{"formula": "P diffusion along the Σ3 (112)[1-10] symmetric tilt grain boundary in fcc Ir", "xc": "RPBE", "remark": "the same calculation in r2SCAN missed its lab check", "migration energy of the substitutional phosphorus–iridium vacancy complex along [1-10] [eV]": 1.27, "migration energy of the substitutional phosphorus–iridium vacancy complex along [11-1] [eV]": 1.46, "P interstitial/interstitialcy migration energy, [1-10] direction [eV]": 1.07, "P interstitial/interstitialcy migration energy, [11-1] direction [eV]": 3.16}